Q: What does PBE+D3(BJ) give for β-tin nitride [P6₃/m] (remark: without LO-TO splitting)?
A: The highest optical phonon frequency at Γ is 752 cm-1.

Q: What does DFT-PBEsol give for ordered NbAs₀.₅P₀.₅ [Pmm2] (remark: without LO-TO splitting)?
A: The highest optical phonon frequency at Γ is 383 cm-1.

Task: estimate the DFT (LDA) result for CdCl₆Ti [C2] (remark: without LO-TO splitting).
Answer: highest optical phonon frequency at Γ 334 cm-1

Q: What does DFT-PBEsol give for ordered In₀.₆Ga₀.₄Sb [C2] (remark: without LO-TO splitting)?
A: The highest optical phonon frequency at Γ is 202 cm-1.

Q: What does PET-OMat-S (machine-learned potential) give for B₂CoNi [Pmc2₁] (remark: without LO-TO splitting)?
A: The highest optical phonon frequency at Γ is 721 cm-1.

Task: estimate the PET-OMat-S (machine-learned potential) result for HfN₃Zr₂ [Immm] (remark: without LO-TO splitting).
Answer: highest optical phonon frequency at Γ 486 cm-1

Task: estimate the PET-OMat-S (machine-learned potential) result for ordered W₀.₅Mo₀.₅Si₂ [Cmmm] (remark: without LO-TO splitting).
Answer: highest optical phonon frequency at Γ 427 cm-1

Task: estimate the DFT-PBEsol result for C₂SiW [P6₃mc] (remark: without LO-TO splitting).
Answer: highest optical phonon frequency at Γ 778 cm-1

Q: What does DFT (LDA) give for a 2D form of graphite (carbon) [P6₃/mmc] (layer number N = 1) (remark: without LO-TO splitting)?
A: The highest optical phonon frequency at Γ is 1607 cm-1.

Task: estimate the CHGNet 0.3.0 (machine-learned potential) result for CoLi₂O₄Ti [C2/m] (remark: without LO-TO splitting).
Answer: highest optical phonon frequency at Γ 518 cm-1

Q: What does DFT-PBE give for HfNZr [Pmn2₁] (remark: without LO-TO splitting)?
A: The highest optical phonon frequency at Γ is 537 cm-1.

Task: estimate the PET-OMat-S+D3(BJ) (machine-learned potential) result for Lu3Pt2NiBi3 [Imm2] (remark: without LO-TO splitting).
Answer: highest optical phonon frequency at Γ 177 cm-1

Q: What does DFT-PBEsol give for Hg₂S₄SeZn₃ [Imm2] (remark: without LO-TO splitting)?
A: The highest optical phonon frequency at Γ is 305 cm-1.

Task: estimate the MACE-MPA-0 (machine-learned potential) result for Co2Cu [C2/m] (remark: without LO-TO splitting).
Answer: highest optical phonon frequency at Γ 251 cm-1

Q: What does DFT-PBEsol give for ordered In₀.₂Ga₀.₈As [R3m] (remark: without LO-TO splitting)?
A: The highest optical phonon frequency at Γ is 269 cm-1.

Q: What does DFT-PBEsol give for GaO₃Sc [C2/m] (remark: without LO-TO splitting)?
A: The highest optical phonon frequency at Γ is 721 cm-1.

Task: estimate the DFT-PBEsol result for Bi₂EuIn₂ [P3̄m1] (remark: without LO-TO splitting).
Answer: highest optical phonon frequency at Γ 117 cm-1

Task: estimate the DFT-PBE result for Cu₃Ni₂ [C2/m] (remark: without LO-TO splitting).
Answer: highest optical phonon frequency at Γ 252 cm-1

Q: What does SevenNet-l3i5 (machine-learned potential) give for O₆Se₂Si [P2₁/c] (remark: without LO-TO splitting)?
A: The highest optical phonon frequency at Γ is 829 cm-1.

Task: estimate the PET-MAD-S 1.6+D3(BJ) (machine-learned potential) result for Bi₄Sb₂Te₉ [Cm] (remark: without LO-TO splitting).
Answer: highest optical phonon frequency at Γ 165 cm-1

Q: What does DFT-PBEsol give for AgAl6 [R-3] (remark: without LO-TO splitting)?
A: The highest optical phonon frequency at Γ is 293 cm-1.

Task: estimate the MACE-MPA-0 (machine-learned potential) result for Mn₂SnTi [Ama2] (remark: without LO-TO splitting).
Answer: highest optical phonon frequency at Γ 218 cm-1

Q: What does MEAM (force field) give for Co₃Pd [Imm2] (remark: without LO-TO splitting)?
A: The highest optical phonon frequency at Γ is 327 cm-1.

Q: What does MACE-MPA-0 (machine-learned potential) give for LaCeO2Te [I4mm] (remark: without LO-TO splitting)?
A: The highest optical phonon frequency at Γ is 378 cm-1.